Simulation summary

crystal  space group  system  functional  remark  result
monoclinic CuNb4Te2Se6  C2/m, monoclinic  -  r2SCAN+D4  -  mean atomic volume 22.2 Å³ per atom
orthorhombic YAlC (101)  Cmcm, orthorhombic  -  vdW-DF3-opt2  -  E_surf 1.09 J/m2
monoclinic Ag2Ga2TeS3  C2, monoclinic  -  r2SCAN  -  donor level depth EC − ED (hydrogenic model) 21.9 meV; aB* of a hydrogen-like donor 32.6 angstrom; static relative permittivity εr screening a point charge 10.1
Ni  Fm-3m  (111) surface  r2SCAN  on (111)  activation barrier Ea for NH3(ads) dissociation calculated with the r2SCAN functional 1.17 eV; energy barrier for dissociating gaseous NH3 on the surface (r²SCAN) 0.57 eV; final-state energy for NH3 dissociation onto adjacent sites (r2SCAN) -0.72 eV; r2SCAN transition-state energy for NH3 dissociation 0.565 eV
rhombohedral ZrSnO3  R-3, rhombohedral  Ag interstitial (Ag_{i})  r2SCAN+rVV10, against HSE06's band edges  -  donor level below the CBM 1.42 eV; EA − EV 1.68 eV; depth of the deepest CTL from the closest band edge 1.42 eV
tetragonal HoCoGa3Ge  I4mm, tetragonal  -  PBEsol  -  bulk modulus 102 GPa
cubic CoIrBe2 (100)  Fm-3m, cubic  -  r2SCAN  -  E_surf 2.46 J/m2
rhombohedral Pd4Ag (01-18)  R-3m, rhombohedral  -  r2SCAN  -  work function φ 4.86 eV
HgZn2Te3  Cc  -  G0W0 from r2SCAN, before the exciton  -  one-shot GW bandgap before subtracting the exciton binding energy 1.56 eV
hexagonal Hf2CoAl3  P63/mmc, hexagonal  -  r2SCAN  -  modulus of elasticity in shear 105 GPa; modulus of elasticity 252 GPa
In6SnBr8  R-3  (11-26) surface  r2SCAN+rVV10  -  E_surf 0.21 J/m2
trigonal K3ScV2O8  P-3m1, trigonal  -  r2SCAN  -  volumetric mass density 3.07 g/cm3; decomposition energy ΔEd (compound minus competing phases) -32 meV/atom; cohesive energy 5.53 eV/atom